First-principles data

Compound & Space group & System & Method & Remark & Result \\
\hline
HfTiMoCu & No. 99 & (110) surface, 9.1 Å film & MACE-MPA-0 (machine-learned potential) & - & surface energy per unit area 1.93 J m⁻² \\
AuAgIn$_{4}$ & No. 123 & neutral gold-site vacancy (V$_{Au}$), 24-atom cell, from the pure elements & HSE06 & doubtful: it includes the strain energy of another functional's geometry & defect formation energy 1.22 eV \\
Si$_{2}$CSn & No. 42 & - & HSE06 & doubtful: it includes the strain energy of another functional's geometry & E$_{f}$ 0.42 eV atom⁻¹ \\
orthorhombic calcium titanate & - & cobalt at the calcium position (Co$_{Ca}$), 1 in 8 & HSE06 & - & calculated highest occupied to lowest unoccupied eigenvalue gap 3.356 eV; total spin moment per cell 3 μB; largest on-site spin moment 2.665 μB \\
Ti3Nb13 & Amm2 & Sc substituting for Nb (site 3 of 7), 1 in 26 & r²SCAN & - & substitutional energy 0.52 eV \\
Sc4TiSb5 & - & (001) film, about 14 Å thick ({100} on the underlying cubic axes) & HSE06 & - & calculated band-gap energy 0.00 eV \\
MgAgZn$_{2}$ & No. 139 & gallium at the zinc position (Ga$_{Zn}$), 1 in 16 & PBEsol & - & substitutional energy 0.06 eV \\
Ba3TiFe2O9 & P-3m1 & neutral Li interstitial, 30-atom cell & r²SCAN & - & total spin moment per cell 17 μB; largest on-site spin moment 3.569 μB \\